According to PBE0-D3(BJ), the gas-phase reaction MoF3 → MoF2 + F has a BDE at 298 K of 517.1 kJ/mol and a molar reaction entropy Δ_rS_m at 298 K and 1 bar of 138 J/(mol K). According to r²SCAN, an O atom (neighbours Ga at 1.83 Å (which has 2 O), Ga at 1.90 Å (4 O), In at 2.12 Å (5 O); 2.72 Å from the defect) at an O vacancy holding one H (charge 0; as H on metal; the missing O was bonded to 2 In and 1 Ga; nearest metals Ga at 1.9 Å, In at 2.0 Å, In at 2.3 Å, Ga at 3.3 Å and Zn at 3.4 Å) in amorphous phase of In-Ga-Zn-O with 3:2:1 cation stoichiometry (remark: a learned potential made the glass; it may ionize in a larger cell; this form is never the stable one in HSE06) has a l = 0 component of the spin population in the atom's PAW augmentation sphere of 0.005 electrons and a p spin population ρ<sub>p</sub> inside the atom's PAW sphere of 0.038 electrons. At the r²SCAN level, an aluminum vacancy (V<sub>Al</sub>) in Al<sub>2</sub>Ca in Fd-3m (remark: this method missed its lab check on diffusion in compounds) shows an effective E<sub>f</sub> of the defect in stoichiometric material at 300 °C of 1.34 eV. According to LAK on r²SCAN geometries, an O atom (of a hydroxyl; neighbours Zn at 2.07 Å (which has 5 O), Zn at 2.09 Å (5 O), In at 2.26 Å (7 O); H at 0.988 Å; 0.99 Å from the defect) at interstitial H (charge +1; as a hydroxyl; nearest metals Zn at 2.2 Å, Zn at 2.4 Å, Zn at 2.7 Å, In at 2.7 Å and In at 2.9 Å) in amorphous form of InGaZnO<sub>4</sub> (remark: such values missed their lab check; a learned potential made the glass) has a C_Q (e²qQ/h) of ¹⁷O of -5.42 MHz and an asymmetry parameter η of the electric field gradient tensor of 0.30. At the LDA on r²SCAN+rVV10 geometries level, Li on the Zn site at the 180° domain boundary on the (10-10) plane in wurtzite ZnO (zigzag IDB* wall, defect charge q = -1, A<sub>wall</sub> = 101 Å² per defect) (remark: not checked against measurements; uncorrected for its images' field, which can attract the wall) shows a defect binding energy at the domain wall, where positive values favor binding of 0.067 eV and a defect energy offset between the two domains, magnitude of 0.000 eV. At the r²SCAN level, an O atom (bonded to 1 In, 1 Ga and 1 Zn; 2.98 Å from the defect) at interstitial H (charge +1; as a hydroxyl; nearest metals Ga at 2.4 Å, Zn at 2.6 Å, In at 2.6 Å, Ga at 2.7 Å and Zn at 2.9 Å) in amorphous In-Ga-Zn oxide (In:Ga:Zn = 1:3:2) (remark: not checked against measurements; a learned potential made the glass; without the cell's charged background, about 0.2 eV higher per unit of positive charge; with the core hole its sign may differ) shows a ΔE<sub>B</sub>(O 1s, initial state) with respect to the pristine-film O average of 0.01 eV and a ΔE<sub>B</sub>(O 1s, initial state) with respect to the same site in the defect-free cell of -0.04 eV. According to r²SCAN-D4//PBE0-D3(BJ), the gas-phase reaction AlF3(SMe2) → AlF3 + Me2S (remark: this method missed its lab check) has a BDE at 298 K of 131.9 kJ/mol. According to transition-state theory on optB88-vdW//r²SCAN+rVV10, the reaction N-H* + Ru(tmm)(CO)3 → N-Ru(CO)3(tmm·H)* (Ru(tmm)(CO)3 = tricarbonyl(trimethylenemethane)ruthenium) at a full inhibitor layer of methanesulfonic acid (bound by MeSO3H + NH2* → CH3SO3* + NH3; 3.4 per nm²), less one molecule per cell, on a-Si<sub>3</sub>N<sub>4</sub> with an areal density of 4.3 per nm² for NH<sub>2</sub> and 4.3 per nm² for NH (at a gas pressure of 10 Pa, in a 1.16 nm² simulation cell) (remark: not checked against measurements; its edge-sharing tetrahedra may be unusually reactive; one patch of a glass that a learned potential made; the slab has a lower form; with estimated vibrations) has a lg(k/s⁻¹) for the reaction starting from the adsorbed state, 250 °C of -5.3. According to r²SCAN ΔSCF on HSE06+D3(BJ) geometries, an O atom (bonded to 4 Hf at 2.09 to 2.43 Å; 2.6 Å from the defect's centre; 3.0 Å into the amorphous HfO2 from the interface) at an O dangling bond (backed by two Hf) (charge -1; 1.2 Å into the amorphous HfO2 from the interface) in a stack of amorphous HfO<sub>2</sub> on single-layer MoS<sub>2</sub> (remark: atoms' shifts narrowly missed their lab check; one small model of the interface) has an O 1s chemical shift relative to the same atom in the absence of the defect of -0.42 eV. At the r²SCAN level, Re at the Σ11 (332)[1-10] symmetric tilt grain boundary in bcc Mo (areal solute density 1/0.93 nm⁻²) (remark: not checked against measurements) shows a ΔE<sub>seg</sub>,FS from substitutional bulk Mo, solute in as-cleaved position, negative if bound of 0.23 eV. At the r²SCAN level, HfO<sub>2</sub>:Er (6.25 cat%) in the monoclinic P21/c phase with compensating V_O on 1.56% of sites (epitaxially strained to the (111) plane of the polar phase at +2% biaxial strain, in its own lowest-energy orientation, single Hf<sub>30</sub>Er<sub>2</sub>O<sub>63</sub> SQS) (remark: not checked against measurements) shows a minimum pseudocubic lattice parameter of 4.977 angstrom, an intermediate pseudocubic lattice constant of 5.138 angstrom and a max(a<sub>pc</sub>, b<sub>pc</sub>, c<sub>pc</sub>) of 5.315 angstrom. According to ωB97M-V/SMD//B3LYP-D4, CH<sub>3</sub>COOH + Si(OH)<sub>2</sub>(OSiH<sub>3</sub>)<sub>2</sub> → Si(OH)<sub>2</sub>(OSiH<sub>3</sub>)(OC(O)(CH<sub>3</sub>)) + SiH<sub>3</sub>(OH) in water (undissociated solutes at 1 mol L⁻¹ in pure water, no explicit solvent molecules) (remark: checked against only a few measurements) has a G(products) − G(reactants) at 25 °C of 27.6 kJ/mol and an electronic reaction energy of 23.9 kJ/mol. At the r²SCAN-D4//PBE0-D3(BJ) level, the gas-phase reaction CF3I → CF2I + F shows a BDE at 298 K of 484.0 kJ/mol. According to HSE06, substitutional silicon on the hafnium site (Si<sub>Hf</sub>) in CdI2-type HfS<sub>2</sub> (remark: this charge state isn't settled) has a nearest-neighbour distance d<sub>NN</sub> of Si (neighbour: S), charge +2 of 2.13 angstrom, a magnitude of the Si displacement from its lattice site for defect charge +2 of 0.71 angstrom, a nearest-neighbour distance d<sub>NN</sub> of Si (neighbour: S), charge 0 of 2.33 angstrom, a magnitude of the Si displacement from its lattice site for defect charge 0 of 0.00 angstrom, a nearest-neighbour distance d<sub>NN</sub> of Si (neighbour: S), charge -1 of 2.36 angstrom and a magnitude of the Si displacement from its lattice site for defect charge -1 of 0.01 angstrom. According to r²SCAN, B trapped at a vacancy of Ni in Ni3Si in Pm-3m (remark: not checked against measurements) has a log10 of the vacancy concentration per host atom required to trap 50% of the B at 100 °C of -22.5, a log10 of the vacancy concentration per host atom required to trap 50% of the B at 400 °C of -13.3 and a log10 of the vacancy concentration per host atom required to trap 50% of the B at 800 °C of -9.1. At the r²SCAN on HSE06 geometries level, a defect pair of substitutional arsenic on the silicon site and an oxygen vacancy (As<sub>Si</sub>–V<sub>O</sub>) in α-quartz SiO<sub>2</sub> (charge 0, spin 1/2, about C1 symmetry, nucleus: O with 1 Si at 1.62 Å and 1 As at 1.77 Å, 3.42 Å from the atom with the most spin) shows a ¹⁷O quadrupolar coupling constant C<sub>Q</sub> of -7.14 MHz and a spin density integrated over the atom's Voronoi cell of 0.007 electrons.